First-principles data

tetragonal SrCuO<sub>2</sub>, Sn at the Cu position, 1 of 8 replaced by r2SCAN+SOC (remark: doubtful) -> substitution energy -0.81 eV
WMoGe2Si2 [P4/mmm], (110) surface, 9.2 Å film by PBEsol -> surface energy γ 2.20 J/m2
chalcopyrite CdSnP<sub>2</sub> [I-42d], Ni at the Sn position, 1 of 8 replaced by r2SCAN -> substitution energy 1.58 eV
Y<sub>4</sub>HfN<sub>5</sub> [I4/m], (110) facet, film 21.3 angstroms in thickness by HSE12s -> work function φ 1.92 eV
TeO<sub>3</sub> [C2/m], nanosheet, thickness of 3 layers by LDA -> electron affinity 6.91 eV
Li<sub>2</sub>MgTiO<sub>4</sub> [I-4m2] by WC (remark: doubtful) -> conduction-band effective mass 0.73 m_e
SrAuZn<sub>3</sub> [I4mm] by r2SCAN -> cell length a 4.315 Å, c-axis lattice parameter 11.07 Å
Zr<sub>2</sub>PtGe<sub>2</sub> [P4/mbm], (100) facet, film 13.1 angstroms in thickness by HSE06 (remark: doubtful: it includes the strain energy of another functional's geometry) -> surface energy γ 1.74 J/m2
Ni4S [P-421c], (001) surface, 5.0 Å film by PBEsol -> work function φ 5.00 eV
LaAg2Al3 [P6/mmm], Zr substituting for La, 1 in 9 by PET-OMAD-S (machine-learned potential) -> substitution energy 1.34 eV
La<sub>2</sub>Mn<sub>2</sub>CGe<sub>2</sub> [C2/m], (010) facet, film 6.1 angstroms in thickness by PBEsol -> calculated band gap 0.00 eV
ordered AgGaS<sub>0.5</sub>Te<sub>1.5</sub> [C2], As at the Te position (site 1 of 2), 1 of 12 replaced by optPBE-vdW (remark: doubtful: it includes the strain energy of another functional's geometry) -> substitution energy 0.91 eV